Calculated properties

compound & functional & remark & ΔE_seg (reference: most stable solute site in bulk Mo, negative = segregation favored) [eV] \\
\hline
Ta diffusion along the Σ = 5 symmetrical [001] tilt boundary on the (210) plane in body-centred cubic Mo & RPBE & the same calculation in r2SCAN missed its lab check; may depend on the cell's width & -0.13 \\